First-principles data

- LiSc3I8 (space group #166): r2SCAN+rVV10 log moment slope with log volume 0.08, hydrostatic bulk modulus 16.9 GPa